Calculations on a Hf atom (in C8H27HfN4; bonded to 4 N, and to O of the surface) of reacted Hf(NMe2)4 (turned into C8H27HfN4 (with H3 from the slab, on O)) on (111)-oriented TiN with O on every N site of the next growth layer and H attached to one of every three such O atoms (coverage 0.62 per nm²) with r²SCAN+rVV10 (remark: an idealized termination; other products may be lower) yield a minimum bond distance r_min(Hf–N) of 2.08 Å, a largest bond length d(Hf–N) of 2.24 Å, a Hf(adsorbate)-O(surface) bond distance of 2.05 Å and a z − z(top heavy atom of the adsorbate-free surface) of 2.2 Å.